Calculated properties

Crystal	Symmetry	Method	E_f [eV atom⁻¹]
SrMoIr	P4/nmm, no. 129	DFT-PBEsol	0.01
Ga2AlB2N5	R3m	r2SCAN+rVV10+SOC	-0.81
Sc₃Sb	Pm3̄n, no. 223	PET-MAD-S 1.6 (machine-learned potential)	-0.51
Mg₅HgO₆	P4/mmm, no. 123	MACE-MPA-0 (machine-learned potential)	-2.30
B₅N₂PAs₂	R3m, no. 160	DFT-PBEsol	-0.06
In4S3SeTe2	R3m	r2SCAN+rVV10	-0.59
LaRhF₆	R3̄, no. 148	SevenNet-0 (machine-learned potential)	-2.77
GaAlSb2	Pmm2	DFT-r2SCAN	-0.24